bare GaN(10-10), ordered monolayer of the sulfonic acid C18H38O3S (R-SO3H → RSO3* + H*, R = octadecyl, H* on a surface anion), 2.43 molecules per nm², 2 per cell
functional: rev-vdW-DF2
remark: this kind of calculation missed its lab check; such changes were mostly too negative
work function shift relative to the uncoated surface, from the vacuum potential step in the absence of band bending: -0.44 eV